Calculated properties

* monoclinic Pd4Te3SeBr8 (Cm, No. 8), using the Pd4Te3SeI8 cell parameters: r2SCAN+D3(BJ) ⟨dNN⟩ 2.611 Å, average first-shell bond length around the Br site 2.827 Å
* Mg6SnO8 (Fm-3m), -0.75% biaxial strain in the (001) plane: MS0 theoretical electronic band gap 4.5 eV
* hexagonal TiC (P63/mmc, No. 194): GGA-PBEsol near-Fermi-level density of states (DOS, window half-width ≈ 0.2 eV) 0.259 states/eV per atom, mean Fermi velocity ⟨vF⟩ 4.332 10⁵ m/s, arithmetic mean of the Voigt and Reuss shear moduli 144.5 GPa, aggregate Young's modulus Y (VRH) 361.9 GPa, ΔE relative to the B1 phase 462.5 meV per atom, VRH Poisson's ratio 0.252; vs expt.: TiC (Fm-3m): shear modulus = 178 GPa (ceramic, 96% dense, pulse-echo ultrasonic), Young's modulus = 462 GPa (5% porosity); TiC (phase not stated): Poisson's ratio = 0.19 (near-stoichiometric)
* K2TlPO4 (Imm2), +1.5% biaxial strain in the (001) plane, other dimensions held: MACE-MPA-0 (machine-learned potential) strain energy 2.003 meV per atom, mean in-plane normal stress in the tension-positive convention 1.123 GPa